compound & symmetry & case & method & average volume per atom [A^3/atom] \\
\hline
Mg2FeIr5B2 & P4/mbm & - & DFT-PBE & 13.1 \\
Ti2CSi & Pmmn & at 3 GPa & r2SCAN+SOC & 13.0 \\
MgSi$_2$ & P$\bar{3}$m1, trigonal & - & MACE-MPA-0 (machine-learned potential) & 19.1 \\
ordered In$_{1.5}$Al$_{0.5}$O$_3$ & R3, rhombohedral & - & MACE-MPA-0 (machine-learned potential) & 11.9 \\
CoCdB$_2$ & Amm2, orthorhombic & at 7.5 GPa & DFT (LDA) & 10.0 \\
ordered Mg$_{0.5}$Zn$_{0.5}$O & Pmn2$_1$, orthorhombic & - & DFT (LDA) & 11.6 \\
Al$_4$PAs$_2$Sb & R3m, rhombohedral & - & DFT-PBEsol & 23.8 \\
ordered PbSe$_{0.5}$Te$_{0.5}$ & R$\bar{3}$m, rhombohedral & - & DFT-PBE & 32.6 \\
V$_2$Ta$_3$C$_5$ & C2/m, monoclinic & - & DFT-PBE & 10.5 \\
NiPt & R$\bar{3}$m, rhombohedral & biaxial ε$_∥$ = +2%, (0001) plane & DFT-PBE & 13.9 \\
CaCdSn$_6$S$_8$ & P$\bar{4}$2m, tetragonal & - & DFT-PBE & 33.1 \\
Al2CS & R3m & -2% biaxial strain in the (0001) plane & DFT-PBE & 15.2 \\